Computed values

r2SCAN+D3(BJ) predicts that Cl₂SeZn₂ (P3̄m1) has a volume of 20.2 Å³/atom.